[r2SCAN+rVV10 with HSE06 band edges] F-43m ZnTe(110) on Fm-3m MnO(100), fit 2: band offset VBM(ZnTe) − VBM(MnO) = -0.362 eV, band offset CBM(ZnTe) − CBM(MnO) = -1.34 eV
[r2SCAN+rVV10 with HSE06 band edges] R3m MoS2(0001) on F-43m SiGe(110): band offset VBM(MoS2) − VBM(SiGe) = -0.399 eV, band offset CBM(MoS2) − CBM(SiGe) = 0.00317 eV
[r2SCAN+rVV10 with HSE06 band edges] tetragonal Ba4As2O(001)/orthorhombic Sr3P4(110): band offset VBM(Ba4As2O) − VBM(Sr3P4) = -0.459 eV, band offset CBM(Ba4As2O) − CBM(Sr3P4) = -0.828 eV
[r2SCAN+rVV10 with HSE06 band edges] zinc-blende BeTe(110)/rock-salt MgO(100), coincidence cell 2: band offset VBM(BeTe) − VBM(MgO) = 0.981 eV, band offset CBM(BeTe) − CBM(MgO) = -3.33 eV
[r2SCAN+rVV10 with HSE06 band edges] I-42d ZnGeP2(110) on P21/m ZrSe3(001): band offset VBM(ZnGeP2) − VBM(ZrSe3) = 0.368 eV, band offset CBM(ZnGeP2) − CBM(ZrSe3) = 1.29 eV
[r2SCAN+rVV10 with HSE06 band edges] tetragonal BaTiO3(110)/orthorhombic CaNb2O4(100): band offset VBM(BaTiO3) − VBM(CaNb2O4) = -2.72 eV, band offset CBM(BaTiO3) − CBM(CaNb2O4) = -1.52 eV
[r2SCAN+rVV10 with HSE06 band edges] cubic CaF2(110)/orthorhombic ZnSiN2(010): band offset VBM(CaF2) − VBM(ZnSiN2) = -3.60 eV, band offset CBM(CaF2) − CBM(ZnSiN2) = 1.02 eV
[r2SCAN+rVV10 with HSE06 band edges] cubic BaF2(111)/monoclinic TaON(100): band offset VBM(BaF2) − VBM(TaON) = -3.17 eV, band offset CBM(BaF2) − CBM(TaON) = 2.58 eV
[r2SCAN+rVV10 with HSE06 band edges] I4/mmm Sr2TiO4(001) on F-43m GaSb(100): band offset VBM(Sr2TiO4) − VBM(GaSb) = -3.44 eV, band offset CBM(Sr2TiO4) − CBM(GaSb) = -0.515 eV
[r2SCAN+rVV10 with HSE06 band edges] P63/mmc LiO(0001) on P63/mmc BaNiO3(10-10): band offset VBM(LiO) − VBM(BaNiO3) = 1.07 eV, band offset CBM(LiO) − CBM(BaNiO3) = 2.23 eV
[r2SCAN+rVV10 with HSE06 band edges] R-3m CaCN2(01-12) on I-42d SiO2(110): band offset VBM(CaCN2) − VBM(SiO2) = 2.80 eV, band offset CBM(CaCN2) − CBM(SiO2) = -0.175 eV
[r2SCAN+rVV10 with HSE06 band edges] cubic Mg2Sn(111)/monoclinic As2Se3(010): band offset VBM(Mg2Sn) − VBM(As2Se3) = 1.56 eV, band offset CBM(Mg2Sn) − CBM(As2Se3) = -0.368 eV